When the vacancy-Sc pair (v_C–Sc_Si) in 4H-carborundum (4H polytype, charge 0, spin 1/2, on the hexagonal site of C and the quasi-cubic site of Si, about Cs symmetry, nucleus: Si with 4 C at 1.88 to 1.91 Å, 3.0 Å from the atom with the most spin) is calculated with r2SCAN on HSE06 geometries, the spin-up minus spin-down electron count in the atom's Voronoi cell is 0.023 electrons.